When the reaction Si-O + HBr → Si-Br + H-O of one molecule with one Si-O bond in CH$_2$-bridged OSG (SiCOH) with CH$_2$ at 25% of the bridging sites (modeled as Si$_{32}$C$_{16}$O$_{48}$H$_{32}$) (at one 1.62 Å bond picked for a low product, with the attacked Si bonded to 4 O, and the leaving O to 2 Si at an angle of 131° to the bond, before the molecule comes) is calculated with r²SCAN+rVV10 (remark: the glass is a bond-switching model), the net charge on the attacked Si by Bader partitioning is 3.27 e and the Bader charge q(O) of the leaving atom is -1.64 e.